Calculated properties

| Formula | Theory | Remark | Binding energy E_b of the 3d5/2 level of interior zirconium approximately 5 Å deep (with respect to the vacuum level, aligned to one measured peak) [eV] |
|---|---|---|---|
| fluorinated monoclinic ZrO2(-111), with 18.0 F per nm² | PBEsol ΔSCF on r2SCAN+rVV10 geometries | its lab check passed, but had no case like this; the surface is metastable, as it has a lower form; its calibration, in a metal, may not carry over | 188.50 |